{"compound": "NH2 on Si-H-terminated α-cristobalite SiO2(101) (4.9 Si-H per nm²)", "system": "coverage 0.61 per nm², reacted: its N on 1 Si, H came loose from the slab, and in the surface 1 Si-H bond opened", "method": "rev-vdW-DF2//r2SCAN+rVV10", "remark": "not checked against measurements; other products may be lower", "energy of reactive adsorption from the gas phase, negative for exothermic adsorption [eV]": -0.82}
{"compound": "short-circuited TiN(111)/Pca2_1-Hf0.5Zr0.5O2(001)/TiN(111) heterostructure with each electrode terminated by its N plane", "system": "8 cation planes thick, ordered alloy, rock-salt TiN strained to fit the film, abrupt single-domain model, polarization counted from cubic fluorite, with 1/2 H added for each outermost cation at its top interface, polarized toward the top interface, at the interface that the polarization points toward", "method": "r2SCAN+rVV10", "remark": "not checked against measurements; an electrode reconstructed; the film reconstructed here", "interplanar distance from the film's interfacial cation layer to the nearest electrode plane [Å]": 2.16, "first-layer buckling of the electrode [Å]": 0.20, "Q_Bader/A of the electrode's nearer half [e/nm²]": -5.17, "Bader atomic charge averaged over the film's outermost H atoms [e]": 0.56, "Bader atomic charge averaged over the film's outermost O atoms [e]": -1.28, "height of the film's outermost H atom relative to its last cation plane [Å]": 1.28}
{"compound": "gaseous CHF=CF", "system": "name: 1,2-difluorovinyl radical", "method": "binary-encounter-Bethe (BEB) theory on G0W0 levels//ωB97X-D3(BJ)", "remark": "not checked against measurements", "electron collisional ionisation rate coefficient in a Maxwellian plasma with kT_e = 2 eV [m³/s]": 7.3e-17, "electron collisional ionisation rate coefficient in a Maxwellian plasma with kT_e = 3 eV [m³/s]": 6.7e-16, "electron collisional ionisation rate coefficient in a Maxwellian plasma with kT_e = 5 eV [m³/s]": 5.1e-15, "electron collisional ionisation rate coefficient in a Maxwellian plasma with kT_e = 10 eV [m³/s]": 3.1e-14}
{"compound": "amorphous InGaZnO4 with a surface OH density of 6.9 nm⁻²", "system": "band of the bend of OH bonded to Ga and In (the higher in wavenumber of 2 such; one mode per cell) at the reacting site after the step O-AlCl2* + H2O → O-AlCl(OH)* + HCl (earlier: AlCl3 monomer binds at O-H and loses Cl as HCl), 1.2 nm² cell", "method": "PBEsol", "remark": "not checked against measurements; one small patch, and a learned potential made the glass; the product may have lower forms", "IIR per cell (E ⊥ surface) [km/mol]": 4.5}
{"compound": "aqueous cleavage of the Si-Si bond of SiF3-SiH2BH3⁻ (a cluster model of boron-doped silicon) by F⁻", "system": "3 further explicit waters, etchant at 1 mol/L, associative path", "method": "r2SCAN-D4/SMD//B3LYP-D4", "remark": "this method missed its lab check; continuum solvation is poor at so high a charge; a lower path may exist", "Gibbs free energy barrier at 25 °C (largest rise from the reactants or any preceding minimum) [kJ/mol]": 107.7, "log10 of the per-bond transition state theory rate in s⁻¹ at 25 °C in 1 M etchant": -6.1}
{"compound": "shorted BaTiO3-based FeCAP (P4mm phase, (001) orientation) with Pd(001) electrodes", "system": "17 cation planes thick, ending in BaO, fcc Pd strained to fit the film, abrupt single-domain model", "method": "self-consistent HSE06 on r2SCAN+rVV10 geometries", "remark": "the same calculation in HSE06 missed its lab check; a hybrid is unreliable in the metal", "n-type Schottky barrier with polarisation pointing away from the interface [eV]": 1.72, "electron barrier Φe at the interface with positive bound polarization charge [eV]": 1.43, "Φp (P pointing away from the interface) [eV]": 1.60, "Schottky barrier for holes ΦBp (P toward the contact) [eV]": 1.89}
{"compound": "MgZn3Se4", "space_group": "P-43m", "system": "Ge on Zn's site, an ordered alloy, with the pure elements as reservoirs", "method": "r2SCAN with HSE06 band edges", "remark": "not checked against measurements", "formation energy ΔEf with the Fermi level at the center of the bandgap [eV]": 2.29, "favored charge state for the Fermi level at the gap center [e]": 1}
{"compound": "aqueous oxidation of the Si-Sb bond of SiH2(OH)-SbH2 (a cluster model of antimony-doped silicon) by H2SO5", "system": "3 further explicit waters, etchant at 1 mol/L, its parts already together, one-step oxidation", "method": "r2SCAN-D4/SMD//B3LYP-D4", "remark": "this method missed its lab check", "G(reactant complex) − G(separated reactants) at 25 °C [kJ/mol]": 13.9, "free-energy barrier relative to infinitely separated reactants, Si-O forms, Sb-O forms, Si-Sb breaks, O-O breaks, 2 H transfers, 25 °C [kJ/mol]": 53.3, "relative free energy of the product complex (PC) at 25 °C, with the sum of the isolated reactants set to zero [kJ/mol]": -418.9}
{"compound": "monoclinic hafnium oxide", "system": "H–vacancy complex (H_i–Va_O), on the O site with 4 Hf neighbours at a mean 2.20 Å, net spin 1 μB at charge 0 and 0 μB at charge -1, in a metastable form at charge 0", "method": "HISS", "remark": "one charge is never the lowest (negative U); this method missed its lab check", "E(0/−1) - E_VBM [eV]": 5.49, "E_CBM - E(0/−1) [eV]": 1.08}
{"compound": "W(110)/a-Al2O3/W(110) stack with 6.2 extra O atoms per nm²", "system": "Al atom (bonded to 5 O at 1.81 to 1.94 Å; 2.3 Å from the defect's centre; 3.4 Å into the amorphous Al2O3 from the electrode's outer plane) at an O vacancy (3.8 Å into the amorphous Al2O3 from the electrode's outer plane) in a stack", "method": "r2SCAN ΔSCF", "remark": "atoms' shifts narrowly missed their lab check; one small model of the interface; the stack has a lower, rebuilt form; includes a wider rearrangement of the stack; a lower structure may be missing; a final state screened by an electron from the metal, up to 1 eV under the poorly screened one; the frozen core made Al's shifts 12% off in test molecules", "Al 2p binding energy shift with respect to the same atom without the defect [eV]": 0.46}
{"compound": "HI adsorbed on the O-precovered (14.5 nm⁻²), Si-terminated (112) surface of tetragonal WSi2", "system": "1.24 nm² cell", "method": "rev-vdW-DF2", "remark": "this method missed its lab check on clean surfaces; the surface itself rearranges; the layer has a lower arrangement that the search missed; may include a further rebuilding of the surface", "binding energy to the surface (negative if bound) [eV]": -0.38}
{"compound": "amorphous InGaZnO_x (In/Ga/Zn molar ratio 3/2/1)", "system": "O atom (neighbours Ga at 1.86 Å (which has 4 O), In at 2.16 Å (5 O), In at 2.46 Å (6 O); 2.06 Å from the defect) at an O vacancy (charge +2; the missing O was bonded to 2 In and 1 Ga; nearest metals Ga at 2.1 Å, In at 2.4 Å, In at 2.4 Å, In at 3.5 Å and Ga at 3.7 Å), 1 eV broadening, energy scale calibrated to ZnO's measured peak", "method": "LAK with a full core hole on r2SCAN geometries", "remark": "such values missed their lab check; a learned potential made the glass", "E_onset (O K-edge, σ = 0.25 Mb) [eV]": 531.10, "spectral centroid Ec of the oxygen K-edge absorption in the range 528 to 548 eV [eV]": 538.24, "X-ray absorption peak energy Ep (O K edge, 1st of 2 peaks) [eV]": 533.3, "absorption peak position E_peak at the O K edge (peak 2 of 2) [eV]": 543.0}
{"compound": "a single Co adatom on Al(111) with Ge in a quarter of its top layer", "method": "r2SCAN+rVV10", "remark": "this method missed its lab check on metal adatoms; functionals disagree on its spin; the added element's arrangement is assumed; one such structure, met by chance", "E_ads relative to the isolated atom, incorporated or surface-restructured configuration [eV]": -5.425}
{"compound": "indium nitride (InN)", "system": "As substitutional on N (AsN), neutral, 1e20 defects/cm³, averaged over directions", "method": "PBEsol (partly with r2SCAN force constants) + T-matrix and Boltzmann transport", "remark": "the same calculation in r2SCAN missed its lab check; the host's gap nearly or wholly closes in this functional", "phonon thermal conductivity at 200 K [W/(m·K)]": 73.9, "phonon thermal conductivity at 400 K [W/(m·K)]": 41.7, "phonon thermal conductivity at 600 K [W/(m·K)]": 29.0}
{"compound": "monoclinic ZrO2", "space_group": "P21/c", "system": "Cl on O's site next to Nb on Zr's site, charge +1, spin 1/2, on the O site with 3 Zr at a mean 2.09 Å, about C1 symmetry, nucleus: Zr with 7 O at 2.05 to 2.26 Å, 3.48 Å from the atom with the most spin", "method": "DD-PBE0 on HSE06 geometries", "remark": "hardly checked against measurements for such a metal; the isotropic part is numerically unsure by about 3 MHz; the isotropic part lacks core polarization", "isotropic ⁹¹Zr HFCC [MHz]": -8.12}
{"compound": "excess carbon atom in a-Ta50N32O18", "system": "mean over cells, without zero-point energy", "method": "r²SCAN", "remark": "not checked against measurements; a cell of the glass isn't fully settled; the settled glass's own saddles weren't calculated, which makes the barrier unsure; leaves out a cell with no converged saddle; for H in metallic glasses such barriers are mostly above the measured ones; a learned potential made the glass", "solution energy plus diffusion barrier per atom, from diamond [eV]": 2.34}